DFT results

[AM05] KIrS2 (potassium iridium sulfide) in #166, neutral native sulfur interstitial, vs. pure elements, 28 atoms/cell (remark: doubtful: it includes the strain energy of another functional's geometry): formation energy = 1.72 eV
[r²SCAN] RbNaSe in P4/nmm, neutral Na-on-Rb antisite, 24-atom cell, from the pure elements: formation energy = 0.62 eV
[SCAN+rVV10] Zr-Pd-Ni-Al compound Zr2Pd3NiAl2 in #156, neutral vacant nickel site, vs. pure elements, 32 atoms/cell (remark: doubtful: it includes the strain energy of another functional's geometry): formation energy = 2.13 eV
[TM] SrAuZn2Ga in I4mm, neutral Ga interstitial, 25-atom cell, from the pure elements (remark: doubtful: it includes the strain energy of another functional's geometry): formation energy = 0.98 eV
[OFR2] Ti4TaC4 (titanium tantalum carbide) in #87, neutral interstitial hydrogen, vs. pure elements, 36 atoms/cell (remark: doubtful: it includes the strain energy of another functional's geometry): formation energy = -0.64 eV
[r²SCAN] Y2CuSe (yttrium copper selenide) in #166, neutral vacant copper site, vs. pure elements, 28 atoms/cell: formation energy = 0.43 eV
[r²SCAN] TaW3S7Te in #1, neutral vacant sulfur site (site 4 of 7), vs. pure elements, 24 atoms/cell (remark: doubtful: it includes the strain energy of another functional's geometry): formation energy = 3.17 eV
[PBEsol] Hf-Zr-Nb-Zn compound HfZr2NbZn8 in #8, neutral vacant zirconium site (next to 1 Nb, 12 Zn and 3 Zr), vs. pure elements, 36 atoms/cell: formation energy = 2.09 eV
[WC] Ga4Al2PAs5 in #6, neutral vacant arsenic site (site 5 of 5), vs. pure elements, 24 atoms/cell (remark: doubtful: it includes the strain energy of another functional's geometry): formation energy = 3.51 eV
[r²SCAN] BaSr2ZnF8 (barium strontium zinc fluoride) in #10, neutral vacant strontium site, vs. pure elements, 36 atoms/cell: formation energy = 13.08 eV
[r²SCAN] ordered In0.375Ga0.25Al0.375As in #16, neutral arsenic-on-aluminum antisite (site 2 of 2), vs. pure elements, 32 atoms/cell: formation energy = 2.69 eV
[LAK] V-Ir-Al compound V6IrAl in #200, neutral vacant vanadium site, vs. pure elements, 32 atoms/cell (remark: doubtful: it includes the strain energy of another functional's geometry): formation energy = 2.99 eV